Calculated properties

r²SCAN+rVV10 with HSE06 band edges gives Fm-3m KF(100) on Fm-3m AgCl(100) a valence band lineup (KF measured from AgCl) of -3.82 eV and a conduction band lineup (KF measured from AgCl) of 2.22 eV.
r²SCAN+rVV10 with HSE06 band edges gives Pm-3m BaZrO3(100) on P42/nmc ZrO2(001) a valence band lineup (BaZrO3 measured from ZrO2) of 1.69 eV and a conduction band lineup (BaZrO3 measured from ZrO2) of 0.673 eV.
r²SCAN+rVV10 with HSE06 band edges predicts that P3121 B2O3(01-11) on P4mm PbTiO3(210) has a valence band lineup (B2O3 measured from PbTiO3) of -1.62 eV and a conduction band lineup (B2O3 measured from PbTiO3) of 4.04 eV.
r²SCAN+rVV10 with HSE06 band edges gives a RbBr(100)/Ba2ZrS4(001) heterostructure, lattice match 2 a valence band lineup (RbBr measured from Ba2ZrS4) of -2.18 eV and a conduction band lineup (RbBr measured from Ba2ZrS4) of 1.82 eV.
r²SCAN+rVV10 with HSE06 band edges gives a rhombohedral Ga2O3(0001)/InP(111)A heterostructure, lattice match 2 a valence band lineup (Ga2O3 measured from InP) of -4.11 eV and a conduction band lineup (Ga2O3 measured from InP) of -0.862 eV.
r²SCAN+rVV10 with HSE06 band edges predicts that a NaCl(100)/CsPbCl3(110) heterostructure, lattice match 2 has a valence band lineup (NaCl measured from CsPbCl3) of -2.68 eV and a conduction band lineup (NaCl measured from CsPbCl3) of 2.46 eV.
r²SCAN+rVV10 with HSE06 band edges gives P63/mmc MoS2(0001) on P63/mmc MoTe2(0001) a valence band lineup (MoS2 measured from MoTe2) of -0.322 eV and a conduction band lineup (MoS2 measured from MoTe2) of -0.0840 eV. As measured, the interface of MoTe2 with MoS2 has a valence band offset of 0.9 eV (in size, atomically thin van der Waals heterostructure, XPS and UV-Vis absorption) and a conduction band offset of 0.46 eV (in size, atomically thin van der Waals heterostructure, XPS and UV-Vis absorption).
r²SCAN+rVV10 with HSE06 band edges predicts that a BAs(110)/ZnGa2O4(110) heterostructure has a valence band lineup (BAs measured from ZnGa2O4) of 3.30 eV and a conduction band lineup (BAs measured from ZnGa2O4) of 0.639 eV.